DFT results

compound  case  method  remark  result
a free-standing (110) film of 6 cation layers cut from tetragonal (P42/nmc) ZrO2  indexed on a 3.6 × 3.6 × 5.2 Å cell, with 3 H2O taken up on each face per 26 Å² cell  PBEsol on r2SCAN+rVV10 geometries  not checked against measurements  energy with respect to the bulk monoclinic (P21/c) phase and isolated H2O at 0 K -97.1 meV per cation; E_rel of the parent crystal (reference: bulk monoclinic P21/c) 78.7 meV per cation
polar o-phase (Pca21) HfO2 (100) film with 4 layers of metal ions and vacuum on both sides  polar axis: c, adsorbed H2O: 2 per face, cell area: 25 Å²  one-shot HSE06 on r2SCAN+rVV10 orbitals and geometries  not checked against measurements  energy with respect to the bulk monoclinic (P21/c) phase and isolated H2O at 0 K 87.1 meV per cation; E_rel of the parent crystal (reference: bulk monoclinic P21/c) 71.9 meV per cation
a free-standing (011) film of 8 cation layers cut from monoclinic (P21/c) Hf0.5Zr0.5O2  Hf and Zr in alternate planes, with 3 H2O taken up on each face per 38 Å² cell  LDA on r2SCAN+rVV10 geometries  not checked against measurements  energy with respect to the bulk monoclinic (P21/c) phase and isolated H2O at 0 K -157.8 meV per cation